Calculated properties

[DFT-PBEsol] polar orthorhombic (Pca21) Hf0.5Zr0.5O2 with Si on 6.25% of the cation sites, (001) film at -2% biaxial strain, one quasi-random Hf15Zr15Si2O64 cell, uniform polarization reversal through the tetragonal structure (remark: the same calculation in r2SCAN+rVV10 missed its lab check; real films switch at far lower fields): forward intrinsic coercive field (maximum-slope estimate from the switching path) = 16.4 MV/cm, theoretical intrinsic coercivity from the steepest slope of the polarization-reversal path, backward = 9.4 MV/cm
[DFT-PBEsol] Pca2₁ ZrO2 with 6.25% Y on cation sites, compensated by vacancies on 1.56% of O sites, biaxially strained (+1%) (001) film, single Zr30Y2O63 SQS, coherent polarization reversal through the tetragonal structure (remark: the same calculation in r2SCAN+rVV10 missed its lab check; the tetragonal structure is no minimum here, so the path may pass by others; real films switch at far lower fields): forward intrinsic coercive field (maximum-slope estimate from the switching path) = 7.8 MV/cm, theoretical intrinsic coercivity from the steepest slope of the polarization-reversal path, backward = 6.6 MV/cm
[DFT-PBEsol] polar orthorhombic (Pca21) HfO2 with Sn on 6.25% of the cation sites and uncompensated vacancies on 3.12% of the O sites, stress-free, one quasi-random Hf30Sn2O62 cell, uniform polarization reversal with oxygen crossing the cation planes, through Pbcm (remark: the same calculation in r2SCAN+rVV10 missed its lab check; real films switch at far lower fields): forward intrinsic coercive field (maximum-slope estimate from the switching path) = 16.9 MV/cm, theoretical intrinsic coercivity from the steepest slope of the polarization-reversal path, backward = 17.0 MV/cm
[DFT-PBEsol] substoichiometric polar Pca2_1 ZrO2 with uncompensated oxygen vacancies occupying 6.25% of the O sublattice, stress-free Zr32O60 supercell, uniform ferroelectric switching through the tetragonal phase (remark: the same calculation in r2SCAN+rVV10 missed its lab check; probably an upper bound; real films switch at far lower fields): forward intrinsic coercive field (maximum-slope estimate from the switching path) = 11.6 MV/cm, theoretical intrinsic coercivity from the steepest slope of the polarization-reversal path, backward = 11.7 MV/cm
[DFT-r2SCAN] wurtzite GaN doped with 41.7% Sc on the cation sites, with the dopants aligned in continuous columns along the c axis, stress-free Ga28Sc20N48 supercell, coherent polarization reversal via the layered hexagonal structure (remark: the same calculation in r2SCAN+rVV10 missed its lab check; real films switch at far lower fields): forward intrinsic coercive field (maximum-slope estimate from the switching path) = 18.4 MV/cm, theoretical intrinsic coercivity from the steepest slope of the polarization-reversal path, backward = 18.5 MV/cm
[DFT-PBEsol] wurtzite ZnO with Mg on 33.3% of the cation sites, (0001) film at -1% biaxial strain, one quasi-random Zn32Mg16O48 cell, uniform polarization reversal through the layered hexagonal structure (remark: the same calculation in r2SCAN+rVV10 missed its lab check; real films switch at far lower fields): forward intrinsic coercive field (maximum-slope estimate from the switching path) = 28.1 MV/cm, theoretical intrinsic coercivity from the steepest slope of the polarization-reversal path, backward = 28.1 MV/cm
[DFT (LDA)] wz-Ga0.75Sc0.25N with a cation-site In concentration of 8.33%, σ = 0, Ga32Sc12In4N48 SQS (one configuration), homogeneous P reversal, wurtzite → h-BN-like → inverted wurtzite (remark: the same calculation in r2SCAN+rVV10 missed its lab check; real films switch at far lower fields): forward intrinsic coercive field (maximum-slope estimate from the switching path) = 23.3 MV/cm, theoretical intrinsic coercivity from the steepest slope of the polarization-reversal path, backward = 23.3 MV/cm
[r²SCAN+rVV10] Pca2₁ Hf0.5Zr0.5O2:N (3.12% anion-site substitution, 1.56% of O sites vacant for charge compensation), unstressed, one Hf16Zr16O61N2 SQS, uniform polarization inversion, SA-type oxygen displacement across the cation planes, Pbcm structure on the path (remark: this method missed its lab check; real films switch at far lower fields): forward intrinsic coercive field (maximum-slope estimate from the switching path) = 17.8 MV/cm, theoretical intrinsic coercivity from the steepest slope of the polarization-reversal path, backward = 17.1 MV/cm
[DFT-PBEsol] polar orthorhombic (Pca21) Hf0.5Zr0.5O2 with Nb on 6.25% of the cation sites and N on 3.12% of the anion sites, stress-free, one quasi-random Hf15Zr15Nb2O62N2 cell, uniform polarization reversal with the polar and spacer layers swapping roles (remark: the same calculation in r2SCAN+rVV10 missed its lab check; another path to the same state is lower; real films switch at far lower fields): forward intrinsic coercive field (maximum-slope estimate from the switching path) = 14.1 MV/cm, theoretical intrinsic coercivity from the steepest slope of the polarization-reversal path, backward = 14.4 MV/cm
[DFT (LDA)] Y/Mo co-substituted Pca2₁ ZrO2 (Y on 12.5% of cation sites, Mo on 6.25% of cation sites), zero pressure, single Zr26Y4Mo2O64 SQS realization, uniform (no nucleation or domain walls) switching through the tetragonal phase (remark: the same calculation in r2SCAN+rVV10 missed its lab check; probably an upper bound; real films switch at far lower fields): forward intrinsic coercive field (maximum-slope estimate from the switching path) = 12.2 MV/cm, theoretical intrinsic coercivity from the steepest slope of the polarization-reversal path, backward = 13.0 MV/cm
[DFT (LDA)] Pca2₁ HfO2 with 3.12% Mg on cation sites, compensated by vacancies on 1.56% of O sites, (111) epitaxial film, biaxial strain of +2%, alloy modelled by one Hf31MgO63 SQS, spatially uniform switching where the spacer layers turn polar and the polar layers turn into spacers (remark: the same calculation in r2SCAN+rVV10 missed its lab check; another path to the same state is lower; real films switch at far lower fields): forward intrinsic coercive field (maximum-slope estimate from the switching path) = 17.6 MV/cm, theoretical intrinsic coercivity from the steepest slope of the polarization-reversal path, backward = 15.5 MV/cm
[DFT-r2SCAN] polar orthorhombic (Pca21) HfO2 with Y on 3.12% of the cation sites and F on 1.56% of the anion sites, stress-free, one quasi-random Hf31YO63F cell, uniform polarization reversal with oxygen crossing the cation planes, through Pbcm (remark: the same calculation in r2SCAN+rVV10 missed its lab check; real films switch at far lower fields): forward intrinsic coercive field (maximum-slope estimate from the switching path) = 18.0 MV/cm, theoretical intrinsic coercivity from the steepest slope of the polarization-reversal path, backward = 18.0 MV/cm
[r²SCAN+rVV10] wurtzite Al0.67Sc0.33N with Y on 8.33% of the cation sites, (0001) film at +2% biaxial strain, one quasi-random Al28Sc16Y4N48 cell, uniform polarization reversal through the layered hexagonal structure (remark: this method missed its lab check; real films switch at far lower fields): forward intrinsic coercive field (maximum-slope estimate from the switching path) = 13.9 MV/cm, theoretical intrinsic coercivity from the steepest slope of the polarization-reversal path, backward = 14.1 MV/cm
[r²SCAN+rVV10] wurtzite GaN with Y on 8.33% of the cation sites, (0001) film at 0% biaxial strain, one quasi-random Ga44Y4N48 cell, uniform polarization reversal through the layered hexagonal structure (remark: this method missed its lab check; real films switch at far lower fields): forward intrinsic coercive field (maximum-slope estimate from the switching path) = 41.4 MV/cm, theoretical intrinsic coercivity from the steepest slope of the polarization-reversal path, backward = 41.5 MV/cm
[DFT-r2SCAN] Pca2₁ ZrO2 with 6.25% Sc on cation sites, compensated by vacancies on 1.56% of O sites, (001) thin film, in-plane biaxial strain -2%, one Zr30Sc2O63 quasirandom supercell, homogeneous ferroelectric switching along the Pbcm path in which O²⁻ penetrates the cation planes (remark: the same calculation in r2SCAN+rVV10 missed its lab check; real films switch at far lower fields): forward intrinsic coercive field (maximum-slope estimate from the switching path) = 16.3 MV/cm, theoretical intrinsic coercivity from the steepest slope of the polarization-reversal path, backward = 16.9 MV/cm
[DFT-PBEsol] polar orthorhombic (Pca21) ZrO2 with Ni on 9.38% of the cation sites and compensating vacancies on 4.69% of the O sites, stress-free, one quasi-random Zr29Ni3O61 cell, uniform polarization reversal through the tetragonal structure (remark: the same calculation in r2SCAN+rVV10 missed its lab check; probably an upper bound; real films switch at far lower fields): forward intrinsic coercive field (maximum-slope estimate from the switching path) = 5.6 MV/cm, theoretical intrinsic coercivity from the steepest slope of the polarization-reversal path, backward = 4.0 MV/cm
[DFT-PBEsol] Ce-doped polar orthorhombic ZrO2 (Pca2₁) with Ce on 6.25% of cation sites, (001) epitaxial film, biaxial strain of -2%, alloy modelled by one Zr30Ce2O64 SQS, spatially uniform switching where the spacer layers turn polar and the polar layers turn into spacers (remark: the same calculation in r2SCAN+rVV10 missed its lab check; real films switch at far lower fields): forward intrinsic coercive field (maximum-slope estimate from the switching path) = 8.2 MV/cm, theoretical intrinsic coercivity from the steepest slope of the polarization-reversal path, backward = 8.2 MV/cm
[DFT-r2SCAN] Ti-doped polar orthorhombic ZrO2 (Pca2₁) with Ti on 18.8% of cation sites, zero stress, single Zr26Ti6O64 SQS cell, homogeneous polarization switching with polar and spacer layers interchanged (remark: the same calculation in r2SCAN+rVV10 missed its lab check; another path to the same state is lower; real films switch at far lower fields): forward intrinsic coercive field (maximum-slope estimate from the switching path) = 5.1 MV/cm, theoretical intrinsic coercivity from the steepest slope of the polarization-reversal path, backward = 8.1 MV/cm
[DFT (LDA)] wurtzite AlN alloyed with Mg at 4.17% of the metal sites and O at 4.17% of the non-metal sites, σ = 0, Al46Mg2N46O2 SQS (one configuration), homogeneous P reversal, wurtzite → h-BN-like → inverted wurtzite (remark: the same calculation in r2SCAN+rVV10 missed its lab check; real films switch at far lower fields): forward intrinsic coercive field (maximum-slope estimate from the switching path) = 25.6 MV/cm, theoretical intrinsic coercivity from the steepest slope of the polarization-reversal path, backward = 25.6 MV/cm
[DFT-PBEsol] Pca21-phase HfO2 doped with 6.25% Al and 3.12% Si (cation-site basis) and containing 1.56% compensating O vacancies (O-site basis), unstressed, one Hf29Al2SiO63 SQS, uniform polarization inversion, SA-type oxygen displacement across the cation planes, Pbcm structure on the path (remark: the same calculation in r2SCAN+rVV10 missed its lab check; real films switch at far lower fields): forward intrinsic coercive field (maximum-slope estimate from the switching path) = 21.4 MV/cm, theoretical intrinsic coercivity from the steepest slope of the polarization-reversal path, backward = 16.2 MV/cm
[r²SCAN+rVV10] wurtzite GaN with Gd on 25% of the cation sites, stress-free, one quasi-random Ga36Gd12N48 cell, uniform polarization reversal through the layered hexagonal structure (remark: this method missed its lab check; real films switch at far lower fields): forward intrinsic coercive field (maximum-slope estimate from the switching path) = 28.8 MV/cm, theoretical intrinsic coercivity from the steepest slope of the polarization-reversal path, backward = 26.8 MV/cm
[DFT (LDA)] wz-Al0.75Sc0.25N with a cation-site La concentration of 8.33%, (0001) thin film, in-plane biaxial strain +3%, one Al32Sc12La4N48 quasirandom supercell, homogeneous ferroelectric switching along the path through the planar h-BN-like configuration (remark: the same calculation in r2SCAN+rVV10 missed its lab check; real films switch at far lower fields): forward intrinsic coercive field (maximum-slope estimate from the switching path) = 15.0 MV/cm, theoretical intrinsic coercivity from the steepest slope of the polarization-reversal path, backward = 13.1 MV/cm
[DFT-PBEsol] Pca21-phase Hf0.5Zr0.5O2 doped with 3.12% La and 3.12% Al (cation-site basis) and containing 1.56% compensating O vacancies (O-site basis), zero stress, single Hf15Zr15LaAlO63 SQS cell, homogeneous polarization switching with polar and spacer layers interchanged (remark: the same calculation in r2SCAN+rVV10 missed its lab check; another path to the same state is lower; real films switch at far lower fields): forward intrinsic coercive field (maximum-slope estimate from the switching path) = 11.8 MV/cm, theoretical intrinsic coercivity from the steepest slope of the polarization-reversal path, backward = 12.6 MV/cm
[DFT (LDA)] polar orthorhombic (Pca21) Hf0.5Zr0.5O2 with Ti on 6.25% of the cation sites, stress-free, one quasi-random Hf15Zr15Ti2O64 cell, uniform polarization reversal through the tetragonal structure (remark: the same calculation in r2SCAN+rVV10 missed its lab check; real films switch at far lower fields): forward intrinsic coercive field (maximum-slope estimate from the switching path) = 12.8 MV/cm, theoretical intrinsic coercivity from the steepest slope of the polarization-reversal path, backward = 14.2 MV/cm